Ti4ZnC2P (space group P-6m2) by r²SCAN → volume 13.2 Å³ per atom